| Crystal | System | Theory | Remark | Shortest bond length Si-W (to the surface) [Å] | Longest bond length Si-W (to the surface) [Å] | Height above the adsorbate-free surface's top heavy atom [Å] |
|---|---|---|---|---|---|---|
| bare W(110) slab | Si atom (bonded to 4 W of the surface) of reacted SiI4 (split into Si (on W) and 4 × I (on W)), adsorbed at an areal density of 0.88/nm² | r2SCAN+rVV10 | other products may be lower | 2.42 | 2.83 | 1.8 |